First-principles data

DFT-PBE run on Sn3GeS4Se4, sheet (remark: doubtful: the cell and its end members may not have kept one structure) finished: energy of mixing from SnSSe and GeSSe as such sheets = 13.15 meV/atom
DFT-PBE run on SnGe3S4Se4, nanosheet (remark: doubtful: the cell and its end members may not have kept one structure) finished: energy of mixing from SnSSe and GeSSe as such sheets = 15.41 meV/atom